First-principles data

In2TeS in Fmmm, no. 69, +1.6% biaxial strain in the (001) plane; DFT (r2SCAN); volume: 30.8 Å³/atom
Li4CoF7 in F-43m; LDA+U; magnetic moment: 0.33 μB/atom
Mn2OSe in P-4m2, no. 115, -1% biaxial strain in the (001) plane; DFT-PBEsol; magnetic moment: 0.00 μB/atom
LaLuO3 in P6_3/mmc, no. 194; DFT-PBE (remark: without LO-TO splitting); highest zone-center phonon: 578 cm-1
SiSSe in P3m1, no. 156; LDA (VWN); electron effective mass: 0.31 m_e
Sn4S2SeTe in Pm, +1% biaxial strain in the (100) plane, other dimensions held; rev-vdW-DF2; hole mass (harmonic mean over directions): 0.863 m_e; energy relative to the unstrained cell: 1.132 meV/atom; mean in-plane stress, positive in tension: 0.691 GPa
Sb4S4BrI3 in Pm, -0.5% uniaxial strain along [001]; PBE+D3; electron effective mass: 0.34 m_e
corundum-type In2O3; PBE0@PBE; computed band gap: 3.37 eV [measured: optical gap 3.7 eV (corundum (α))]
SnSiO4 in P2, no. 3; DFT-PBEsol (remark: doubtful); hole mass (harmonic mean over directions): 5.032 m_e
Sn3Ge3N8 in P-6, no. 174, -3% biaxial strain in the (0001) plane, other dimensions held; DFT-PBEsol; computed smallest direct gap: 0.955 eV
MnNi2CoB2 in Cm; DFT-PBE; computed band gap: 0.00 eV
YPd4B in P6/mmm, no. 191; PET-OMat-S (machine-learned potential); formation energy: -0.63 eV/atom
SbI3, atomically thin sheet; DFT-PBE; lowest optical phonon at the zone centre (negative if imaginary): 27.85 cm⁻¹
Zr2NbN3 in Cmmm, no. 65; TPSS; density of states within about 0.4 eV of the Fermi level: 0.410 states/eV per atom
cubic Li3Bi, -2.25% uniaxial strain along [111]; PET-OMat-S (machine-learned potential); energy relative to the unstrained cell: 2.460 meV/atom; uniaxial stress, positive in tension: -1.913 GPa
GeSi3O8 in Immm, no. 71, +3% biaxial strain in the (010) plane; DFT (r2SCAN); electron effective mass: 0.39 m_e